| compound | theory | remark | E_TS for permeation (relative to the free atom) [eV] | energy relative to ½ O2 (at the transition state for passing through) [eV] |
|---|---|---|---|---|
| atomic oxygen (one atom) on a pristine freestanding monolayer h-BN nanosheet | HSE06-D3(BJ) on r2SCAN+rVV10 geometries | r2SCAN+rVV10 missed the one such barrier measured; bonds of the sheet break open; partly strain, at r2SCAN+rVV10's lattice constant | 2.33 | 5.01 |